With PBEsol+DMFT, we obtain for a neutral iron antisite on the platinum site (site 1 of 4) in Pt9FeZr2 (P4/mmm, no. 123) (24-atom supercell) (remark: not the ground state) a largest screened d-shell local moment in the paramagnetic phase of 3.025 μ_B and a largest instantaneous d-electron local moment of 3.136 μ_B.

Calculations on a neutral carbon antisite on the nitrogen site in NiPtC6N6 (Fm-3m, no. 225) (28-atom supercell) with PBEsol+DMFT yield a largest screened d-shell local moment in the paramagnetic phase of 1.748 μ_B and a largest instantaneous d-electron local moment of 1.831 μ_B.

With PBEsol+DMFT, we obtain for WCo (P63/mmc) a largest screened d-shell local moment in the paramagnetic phase of 0.192 μ_B, a largest instantaneous d-electron local moment of 1.474 μ_B and a quasi-particle mass in units of the bare band mass of 1.294.

Calculations on a substitutional gallium impurity at the silicon site in Co3Si (I4/mmm, no. 139) (on 1 of 8 sublattice sites) with PBEsol+DMFT yield a largest screened d-shell local moment in the paramagnetic phase of 0.556 μ_B and a largest instantaneous d-electron local moment of 1.506 μ_B.

Calculations on a neutral Ga vacancy in Cu2MnGaSe4 (I-42m) (32-atom cell) with PBEsol+DMFT yield a largest screened d-shell local moment in the paramagnetic phase of 4.354 μ_B and a largest instantaneous d-electron local moment of 4.415 μ_B.

Calculations on ordered Ba0.5Sr0.5RuTeO6 (C2, no. 5) with PBEsol+DMFT yield a largest screened d-shell local moment in the paramagnetic phase of 1.713 μ_B and a largest instantaneous d-electron local moment of 2.069 μ_B.

Calculations on the (001) surface of Cu2RhSe4 (P2/m) (11.4 Å film) with PBEsol+DMFT yield a largest screened d-shell local moment in the paramagnetic phase of 0.023 μ_B, a largest instantaneous d-electron local moment of 1.189 μ_B and a quasi-particle mass in units of the bare band mass of 1.015.

Calculations on a neutral O vacancy (site 6 of 8) in Na2Te3Mo3O16 (C2) (24-atom cell) with PBEsol+DMFT yield a largest screened d-shell local moment in the paramagnetic phase of 0.894 μ_B and a largest instantaneous d-electron local moment of 1.659 μ_B.

Calculations on CoFeTaTi (F-43m, no. 216) with PBEsol+DMFT yield a largest screened d-shell local moment in the paramagnetic phase of 0.660 μ_B, a largest instantaneous d-electron local moment of 1.784 μ_B and a quasi-particle mass in units of the bare band mass of 1.883.

With PBEsol+DMFT, we obtain for a substitutional vanadium impurity at the nickel site in 2H-barium nickelate (on 1 of 6 sublattice sites) a largest screened d-shell local moment in the paramagnetic phase of 0.464 μ_B and a largest instantaneous d-electron local moment of 1.396 μ_B.

Calculations on Mn3CrMg2S8 (R-3m, no. 166) with PBEsol+DMFT yield a largest screened d-shell local moment in the paramagnetic phase of 3.866 μ_B and a largest instantaneous d-electron local moment of 4.003 μ_B.

With PBEsol+DMFT, we obtain for tetragonal magnesium cobalt hydride a largest screened d-shell local moment in the paramagnetic phase of 0.000 μ_B and a largest instantaneous d-electron local moment of 1.115 μ_B.

Calculations on a (110)-oriented surface of Al2IrCr (Fm-3m, no. 225) (4.2 Å thick) with PBEsol+DMFT yield a largest screened d-shell local moment in the paramagnetic phase of 4.109 μ_B and a largest instantaneous d-electron local moment of 4.227 μ_B.

Calculations on a neutral Rh vacancy in LaMnRhGe2 (I-4m2) (30-atom cell) with PBEsol+DMFT yield a largest screened d-shell local moment in the paramagnetic phase of 2.938 μ_B and a largest instantaneous d-electron local moment of 3.238 μ_B.

With PBEsol+DMFT, we obtain for W substituting for Ni in Ni (Fm-3m) (3.7% W) a largest screened d-shell local moment in the paramagnetic phase of 0.304 μ_B and a largest instantaneous d-electron local moment of 1.039 μ_B.

Calculations on a (110)-oriented surface of Al3Cu2CoZrHf2 (Amm2, no. 38) (5.6 Å thick) with PBEsol+DMFT yield a largest screened d-shell local moment in the paramagnetic phase of 0.150 μ_B, a largest instantaneous d-electron local moment of 1.411 μ_B and a quasi-particle mass in units of the bare band mass of 1.062.